DFT results

orthorhombic SrGePN₃ (Cmc2₁) / r2SCAN meta-GGA / density 4.28 g/cm^3 / decomposition energy ΔEd (compound minus competing phases) 89 meV per atom / crystal binding energy relative to isolated atoms 4.69 eV/atom / density of states at the Fermi level 0.02 per eV per atom
Mg2Rh2O5 (Pbam), no spin / r²SCAN+U / computed band gap 1.65 eV
Ca3CSe (R3c) / r2SCAN meta-GGA / cell volume per atom 24.4 Å³/atom
tetragonal Ga₄Ru₃Co (P4/mmm) / r2SCAN meta-GGA / K0 207 GPa
triclinic MoLi₂Te₃ (P1̄) / r2SCAN meta-GGA / E_f -0.69 eV/atom
orthorhombic Pd₂Ti₄La (Pmmn) / r2SCAN meta-GGA / magnetic moment 0.00 μB/atom
tetragonal In₄Pd₃MnTi₈(102) slab (P4/mmm) / r2SCAN meta-GGA / surface energy 1.49 J/m^2
monoclinic InRbGeCl₆ (P2₁/c) / r2SCAN meta-GGA / density 2.97 g/cm^3 / decomposition energy ΔEd (compound minus competing phases) 17 meV per atom / crystal binding energy relative to isolated atoms 3.09 eV/atom